DFT results

DFT-PBEsol predicts that a (100) surface slab of Ti₅Sn (with a thickness of about 8 Å) has a computed energy gap of 0.0 eV.